Simulation summary

a free-standing (111) film of 6 cation layers cut from polar orthorhombic (Pca21) Hf0.5Zr0.5O2 (polar axis c, Hf and Zr in alternate planes, with 1 × (OH⁻ added on the positive face and H⁺ added on the negative face), doped with 1 Ti for Hf per 45 Å² cell, dopants in the middle layers) was studied in one-shot HSE06 on r2SCAN+rVV10 orbitals and geometries (remark: not checked against measurements; sensitive to the arrangement of H; the k-mesh can miss a band edge), where its ionization potential of the positively poled surface equals 7.35 eV, its ionization potential of the negatively polarized surface equals 6.76 eV, its E_vac − E_CBM at the positive polar face equals 2.61 eV, its EA of the negatively polarized surface equals 2.03 eV and its calculated band-gap energy (counting any surface states) equals 4.7 eV. Within r2SCAN+rVV10, a slab model of the antipolar orthorhombic Pbca Hf0.5Zr0.5O2 (100) surface (free-standing, 6 cation layers) (indexed on a 10.0 × 5.2 × 5.1 Å cell, Hf and Zr in alternate planes, with 3 H2O taken up on each face per 27 Å² cell) (remark: not checked against measurements; some molecules are loosely bound and turn easily; sensitive to the arrangement of H; the k-mesh can miss a band edge) is found to have an ionization energy averaged over both surfaces of 6.49 eV and a mean electron affinity of the two faces of 1.90 eV. Within r2SCAN+rVV10, a Pca2_1 ZrO2 (111) slab in vacuum (6 cation layers) (polar axis c, with 1 × (OH⁻ added on the positive face and H⁺ added on the negative face), doped with 1 Ge for Zr per 46 Å² cell, dopants in the middle layers) (remark: not checked against measurements; sensitive to the arrangement of H; the k-mesh can miss a band edge) is found to have an ionization potential of the positively poled surface of 6.55 eV, an ionization potential of the negatively polarized surface of 5.79 eV, an E_vac − E_CBM at the positive polar face of 2.75 eV, an EA of the negatively polarized surface of 2.00 eV and a calculated band-gap energy (counting any surface states) of 3.8 eV. an isolated (01-11)-oriented La2O3 film with 6 cation layers, taken from the hexagonal P-3m1 structure (indexed on a 3.9 × 3.9 × 6.1 Å cell, at +2% biaxial strain, bare) was studied in r2SCAN+rVV10 (remark: not checked against measurements; the k-mesh can miss a band edge), where its ionization energy averaged over both surfaces equals 4.95 eV, its mean electron affinity of the two faces equals 1.12 eV and its calculated band-gap energy (counting any surface states) equals 3.8 eV.